Calculated properties

Within r2SCAN+SOC, CsGaSn2F8 in P-1 is found to have a valence-band spin splitting of 0.00 meV, a coefficient α of the SOC-induced valence-band spin splitting of 0.00 eV Å, a spin splitting of the conduction band of 0.00 meV and a linear spin-splitting coefficient of the conduction band of 0.00 eV Å.

Within r2SCAN+SOC, BaB2S4 in R-3 is found to have a valence-band spin splitting of 0.00 meV, a coefficient α of the SOC-induced valence-band spin splitting of 0.00 eV Å, a spin splitting of the conduction band of 0.00 meV and a linear spin-splitting coefficient of the conduction band of 0.00 eV Å.

Within r2SCAN+SOC, LiSrAgGeS4 in I-4 is found to have a valence-band spin splitting of 0.00 meV and a spin splitting of the conduction band of 0.00 meV.

SrTi(BO3)2 in R-3 was studied in r2SCAN+SOC, where its valence-band spin splitting equals 0.00 meV, its coefficient α of the SOC-induced valence-band spin splitting equals 0.00 eV Å, its spin splitting of the conduction band equals 0.00 meV and its linear spin-splitting coefficient of the conduction band equals 0.00 eV Å.

Pd3Se2S in P42/mbc was studied in r2SCAN+SOC, where its valence-band spin splitting equals 0.00 meV, its coefficient α of the SOC-induced valence-band spin splitting equals 0.00 eV Å, its spin splitting of the conduction band equals 0.00 meV and its linear spin-splitting coefficient of the conduction band equals 0.00 eV Å.

K2Li2CeSe4 in C2/m was studied in r2SCAN+SOC, where its valence-band spin splitting equals 0.00 meV, its coefficient α of the SOC-induced valence-band spin splitting equals 0.00 eV Å, its spin splitting of the conduction band equals 0.00 meV and its linear spin-splitting coefficient of the conduction band equals 0.00 eV Å.

FrSn2Cl5 in I4/mcm was studied in r2SCAN+SOC, where its valence-band spin splitting equals 0.00 meV, its coefficient α of the SOC-induced valence-band spin splitting equals 0.00 eV Å, its spin splitting of the conduction band equals 0.00 meV and its linear spin-splitting coefficient of the conduction band equals 0.00 eV Å.

Within r2SCAN+SOC, YPd2F11 in I4/mcm is found to have a valence-band spin splitting of 0.00 meV, a coefficient α of the SOC-induced valence-band spin splitting of 0.00 eV Å, a spin splitting of the conduction band of 0.00 meV and a linear spin-splitting coefficient of the conduction band of 0.00 eV Å.

Within r2SCAN+SOC, Ti2FeNiSb2 in R3m is found to have a valence-band spin splitting of 0.00 meV, a coefficient α of the SOC-induced valence-band spin splitting of 0.08 eV Å and a spin splitting of the conduction band of 14 meV.

Na2UB2O7 in C2/c was studied in r2SCAN+SOC, where its valence-band spin splitting equals 0.00 meV, its coefficient α of the SOC-induced valence-band spin splitting equals 0.00 eV Å, its spin splitting of the conduction band equals 0.00 meV and its linear spin-splitting coefficient of the conduction band equals 0.00 eV Å.

CaAl2O(BO3)2 in R32 was studied in r2SCAN+SOC, where its valence-band spin splitting equals 16 meV and its spin splitting of the conduction band equals 0.00 meV.

FrCaH3 in Pm-3m was studied in r2SCAN+SOC, where its valence-band spin splitting equals 0.00 meV, its coefficient α of the SOC-induced valence-band spin splitting equals 0.00 eV Å, its spin splitting of the conduction band equals 0.00 meV and its linear spin-splitting coefficient of the conduction band equals 0.00 eV Å.